Compound & Symmetry & Functional & Remark & Result \\
\hline
LaMgIn5 & P4/mmm & DFT (r2SCAN) & - & elastic shear modulus 23.6 GPa; Young's modulus E 60.8 GPa; Poisson ratio (ν) 0.29; mass per unit volume 6.49 g/cm³; K 46.7 GPa; universal anisotropic index 0.49 \\
Ti3TaAl2 & P-3m1 & DFT (r2SCAN) & - & 3d-projected electron count per Ti site in the occupied bands 2.9; E_F-referenced center of mass of the occupied Ti 3d partial DOS -1.30 eV; 5d-projected electron count per Ta site in the occupied bands 4.1; E_F-referenced center of mass of the occupied Ta 5d partial DOS -1.55 eV; 3p-projected electron count per Al site in the occupied bands 2.5; E_F-referenced center of mass of the occupied Al 3p partial DOS -2.30 eV \\
YScPtAu & P4mm & DFT (r2SCAN) & - & E_form -1.08 eV/atom \\
C13H15NO2 & P-1 & r²SCAN+rVV10 & - & hole effective mass m_h* at 21° from [010] 9.8 m₀; hole effective mass at 3° from [1−11] 25 m₀ \\
Pb4MgTiNb2O12 & Pmm2 & DFT (r2SCAN) & - & m_e* 1.40 m₀ \\
Ca2Rh2Cu & Immm & DFT (r2SCAN) & metallic, and in good metals electrons carry most of the heat & B/G ratio 2.44; longitudinal sound velocity v_L 4.70 km/s; transverse speed of sound 2.42 km/s; mean acoustic wave velocity 2.71 km/s; Debye temperature T_D 298 K; amorphous limit of the lattice thermal conductivity 0.73 W/m-K \\
alpha-trilithium borate & - & r²SCAN shifted to the HSE06 gap & - & static index of refraction (electronic only) 1.57; ion-clamped dielectric constant 2.48; 589 nm refractive index 1.59; long-wavelength Δn 0.059; birefringence at a wavelength of 589 nm 0.061; Abbe's number 72 \\
K3Np2TiS6 & C2/m & r²SCAN shifted to the HSE06 gap & - & static index of refraction (electronic only) 2.61; ion-clamped dielectric constant 6.82; 589 nm refractive index 1.63; long-wavelength Δn 0.914; birefringence at a wavelength of 589 nm 1.270; direct absorption onset at α = 1 μm⁻¹ 1.38 eV \\